Calculated properties

Pb3Ge12Si (R3m) by SCAN → DOS within ~0.4 eV of EF 0.111 states/eV per atom
cubic Pd2AuTl (#225) by r2SCAN meta-GGA → DOS within ~0.4 eV of EF 0.393 states/eV per atom
orthorhombic Fe4Co3NiB4 (#38) by vdW-DF-cx → DOS within ~0.4 eV of EF 0.930 states/eV per atom, electron spin polarization in an energy window around EF -29.21 %, highest spin moment of any atom 1.903 μB
paramontroseite VO2 (#62), uniaxial [001] strain of +2% by r2SCAN meta-GGA → DOS within ~0.4 eV of EF 0.420 states/eV per atom, electron spin polarization in an energy window around EF 99.94 %, highest spin moment of any atom 0.850 μB, energy relative to the unstrained structure 1.175 meV per atom, uniaxial stress (tension positive) 1.792 GPa